The reaction MoO2Cl2 → MoO2Cl* + Cl* at a full inhibitor layer of butylphosphonic acid (bound by BuPO3H2 → PC4H10O3* + H*; 2.8 per nm²), less one molecule per cell, on native oxide of Co metal (wurtzite CoO(0001) model, 5.7 bridging OH groups per nm²) (1.40 nm² cell, gas at 10 Pa) was studied in transition-state theory on HSE06-D3(BJ)//r2SCAN+rVV10 (remark: not checked against measurements; the inhibitors move aside, over an unknown barrier; the product can fall back, so it assumes a further step that takes 1 s; with estimated vibrations), where its log10(r_net / s⁻¹) per site at 250 °C, competing reactions neglected equals 3.8, its log10(r_net / s⁻¹) per site at 400 °C, competing reactions neglected equals 3.2 and its log10(r_net / s⁻¹) per site at 550 °C, competing reactions neglected equals 1.8.
The reaction Al(iBu)3 → Al(iBu)2* + iBu* (Al(iBu)3 = triisobutylaluminium) at a full inhibitor layer of butanethiol (bound by BuSH → C4H9S* + ½ H2; 5.9 per nm²), less one molecule per cell, on bare molybdenum(110) (1.54 nm² cell, gas at 10 Pa) was studied in transition-state theory on r2SCAN+rVV10 (remark: not checked against measurements; a surface atom is drawn up, over an unknown barrier; from a constrained structure, not a true saddle; with estimated vibrations), where its log10 of the first-order pre-exponential factor for reaction of the adsorbed species in s⁻¹ at 250 °C equals 11.9 and its log10 k_fwd (k_fwd in s⁻¹, adsorbed reactant) at 250 °C equals -44.3.
Within HSE06-D3(BJ)//r2SCAN+rVV10, the reaction MoCl5 → MoCl4* + Cl* at a full inhibitor layer of pinacolborane (bound by HBpin + H* → BC6H12O2* + H2; 2.7 per nm²), less one molecule per cell, on amorphous Al2O3 surface bearing 7.2 OH groups per nm² (1.11 nm² cell) (remark: not checked against measurements; from a constrained structure, not a true saddle; one patch of a glass that a learned potential made; the slab has a lower form) is found to have a saddle-point energy relative to the isolated reactants of -0.68 eV, an activation energy E_a referenced to the adsorbed state of 0.79 eV and a shift of the transition-state energy by the inhibitor, inhibited less uninhibited surface, each at its best site of 1.29 eV.
Within r2SCAN+rVV10, the reaction C8H18O3P* + H2 → OctPO3H2 + H* at a full inhibitor layer of octylphosphonic acid (bound by OctPO3H2 + NH2* → PC8H18O3* + NH3; 4.3 per nm²) on amorphous Si3N4 surface with 4.3 NH2 nm⁻² and 4.3 NH nm⁻² (1.16 nm² cell) (remark: this method missed its lab check on layers' densities and losses; its edge-sharing tetrahedra may be unusually reactive; one patch of a glass that a learned potential made; the slab has a lower form) is found to have a saddle-point energy relative to the isolated reactants of 2.60 eV, a highest barrier measured from an on-path minimum of 2.35 eV, a ΔE_r for forming the adsorbed products from the non-interacting reactants of 1.05 eV, a reaction energy from the separated reactants to the separated products of 3.25 eV and a desorption energy of the gaseous by-product of 2.20 eV.
Within r2SCAN+rVV10, the reaction HfI4 → HfI3* + I* at a full inhibitor layer of bis(dimethylamino)dimethylsilane (bound by SiMe2(NMe2)2 → SiC6H17N2* + ½ H2; 1.9 per nm²), less one molecule per cell, on bare ruthenium(0001) (1.57 nm² cell) (remark: not checked against measurements) is found to have a ΔE_r for forming the adsorbed products from the non-interacting reactants of -4.62 eV.
The reaction SiH(NMe2)3 → Si(NMe2)3* + H* (SiH(NMe2)3 = tris(dimethylamino)silane) at a full inhibitor layer of aniline (bound by aniline → C6H6N* + ½ H2; 2.7 per nm²) on bare tungsten(110) (1.48 nm² cell, gas at 10 Pa) was studied in transition-state theory on r2SCAN+rVV10 (remark: not checked against measurements; with estimated vibrations), where its log10(r_net / s⁻¹) per site at 150 °C, competing reactions neglected equals -14.4, its log10(r_net / s⁻¹) per site at 250 °C, competing reactions neglected equals -12.4 and its log10(r_net / s⁻¹) per site at 350 °C, competing reactions neglected equals -11.1.
The reaction Mo(cht)(CO)2* + H2 → MoH(CO)2(cht·H)* on amorphous HfO2 with 6.7 OH/nm² after Mo(cht)(CO)3 → Mo(cht)(CO)2* + CO (1.19 nm² cell) was studied in r2SCAN+rVV10 (remark: not checked against measurements; one patch of a glass that a learned potential made; the precursor's own reaction is doubtful; the reference surface relaxed to a lower form; the surface rearranged as it relaxed), where its ΔE_r for forming the adsorbed products from the non-interacting reactants, with the surface annealed equals 0.24 eV.
The reaction MoO2(acac)2 → MoO2(acac)* + acac* (MoO2(acac)2 = bis(acetylacetonato)dioxomolybdenum) on bare copper(111) (1.48 nm² cell) was studied in optB88-vdW//r2SCAN+rVV10 (remark: r2SCAN+rVV10 missed its lab check on barriers; a higher saddle may lie on the way; crowded by its periodic images; the saddle may be that of another motion), where its activation energy E_a referenced to the adsorbed state equals 1.49 eV and its saddle-point energy relative to the isolated reactants equals -0.12 eV.